Computed values

With DFT (r2SCAN), we obtain for K2SrV4O12 in No. 125 a magnetic moment per atom of 0.00 Bohr magnetons per atom.

With DFT (r2SCAN), we obtain for BeAl2SiO6 in No. 62 a formation energy of -3.09 eV atom⁻¹.

Calculations on YGeH in No. 63 (spin-orbit: if heavy) with phonons alone in r2SCAN, at 300 K yield a resistivity due to phonon scattering at 300 K, calculated with the r2SCAN functional and any correction for spin-orbit interaction of 28.61 μΩ·cm and an electron mean free path λ at 300 K (r2SCAN, with any SOC correction) of 10.5 nm.

With r2SCAN+rVV10, we obtain for CdZn2Se3 in Cmc21 a formation energy of -0.79 eV atom⁻¹.

Calculations on delafossite LuAgO2 in No. 166 with r2SCANh yield a magnetic moment per atom of 0.00 Bohr magnetons per atom.

With HSEsol, we obtain for Nd3AlS6 in No. 36 (remark: 4f levels left out) a calculated smallest direct gap of 2.85 eV and a calculated E_g (with SOC) of 2.84 eV.

With DFT (r2SCAN), we obtain for ZnGeN2 in I-42d (temperature: 300) a phonon thermal conductivity along the c axis at 300 K from r2SCAN Boltzmann transport calculations of 69.26 W m⁻¹ K⁻¹.

Calculations on Tl2Zn3S4 (001) in No. 72 with r2SCAN+rVV10 (remark: may be polar) yield a surface energy γ of 0.85 J/m2.

With DFT (r2SCAN), we obtain for the (11-1) surface of baddeleyite-type TiO2 in P21/c an ionization energy of 7.37 eV. As measured, TiO2 (anatase, I41/amd) has an ionisation energy of 7.3 eV (valence band maximum relative to vacuum).

Calculations on Mg2VO3 in No. 70 with Boltzmann equation in r2SCAN+U yield an average phonon linewidth-to-frequency ratio at 300 K from the Boltzmann transport equation with r2SCAN+U of 0.64 %.

With r2SCAN+U, we obtain for Nb3V5O20 in No. 75 a ρ of 3.92 g/cm³ and an energy above the convex hull of competing phases of 16 meV atom⁻¹.

Calculations on BaSr2Hf6N9 in No. 162 with DFT (r2SCAN) yield a smallest principal plasma frequency ħω_p of 4.46 eV, a second-highest principal plasma energy divided by the highest of 1, a fraction of incident solar radiation absorbed by a flat surface of 49 %, a visible light transmittance of a film 10 nm thick of 89 %, a plasmonic quality factor −ε_1/ε_2 at 633 nm of 0.00 and a spectral reflectance at 633 nm of 17 %.

With DFT (r2SCAN), we obtain for Ti2VWC4 (001) in No. 119 a surface energy γ of 1.47 J/m2.

Calculations on BaPTe3 in No. 14 (temperature: 300) with derived from AMSET without the carriers' screening of phonons (r2SCAN's bands fitted to HSE06's, with spin-orbit coupling), and from the phonons' Boltzmann equation (r2SCAN) yield a figure of merit zT at 900 K and optimal hole doping, with κ_l scaled from its 300 K value of 0.44.

Calculations on Ni6Si2B in No. 189 with DFT (PBEsol) yield a magnetic moment per atom of 0.00 Bohr magnetons per atom.

Calculations on LiAg2Sb in No. 139 with DFT (r2SCAN) yield a ρ of 7.59 g/cm³, an energy above the convex hull of competing phases of 43 meV atom⁻¹, a cohesive energy E_c of 2.67 eV atom⁻¹ and an electronic DOS g(E_F) of 0.19 per eV per atom.

With HSE06 with spin-orbit coupling where it matters, over all directions, we obtain for ThTeSe2 in No. 11 (carriers: both) an electron band mass of 0.25 m_0.

With DFT (r2SCAN), we obtain for Ta2W3Si10 in No. 12 a bulk modulus B_0 of 216 GPa.

With r2SCAN+U, we obtain for YCrGeO5 in No. 55 a G of 95 GPa and an elastic modulus of 243 GPa.

With DFT (r2SCAN), we obtain for In3SbO6 in No. 148 a ρ of 6.74 g/cm³, an energy above the convex hull of competing phases of 194 meV atom⁻¹ and a cohesive energy E_c of 4.22 eV atom⁻¹.

With Boltzmann equation in PET-OMat, on a structure that the potential relaxed and DFT didn't, we obtain for Mg4NiO5 in No. 194 (temperature: 300) an average lattice thermal conductivity at 300 K from the Boltzmann transport equation with a machine-learned potential of 14.01 W m⁻¹ K⁻¹, a mean phonon thermal conductivity κ_ph at 300 K for isotopically pure material (Boltzmann transport, machine-learned force field) of 15.28 W m⁻¹ K⁻¹, a mean relative phonon linewidth at 300 K (BTE, machine-learning potential) of 1.20 %, a coherence fraction κ_C/κ_L at 300 K (MLIP, BTE) of 4.91 %, a relative weight of the four-phonon channel in the scattering of phonons that carry heat, from MLIP-based Boltzmann transport at 300 K of 10.0 % and a mean free path above which phonons carry half of the heat at 300 K (Boltzmann transport, machine-learned potential) of 12.0 nm.

With r2SCAN, from the elastic constants, we obtain for CsRbAl6Ge2Sb4 in Pm a compressional wave speed in the polycrystal of 4.19 km/s, a v_t (polycrystal) of 2.21 km/s and an elastic Debye temperature of 235 K.

With DFT (r2SCAN), we obtain for Pb2AlTaO6 in No. 225 a formation energy of -2.43 eV atom⁻¹.

With hybrid DFT (HSE06), we obtain for Mn3ScO6 in P-1 a calculated band gap of 1.78 eV.